Simulation summary

Task: estimate the LDA result for the (11-20) surface of NbAlN2 (P-3m1) (4.3 Å film).
Answer: work function Φ 4.09 eV

Q: What does PBE+D3(BJ) give for Ga2AsSb (R3m) (remark: doubtful)?
A: The density of states N(E) averaged over approximately EF ± 0.4 eV is 0.044 states/eV per atom.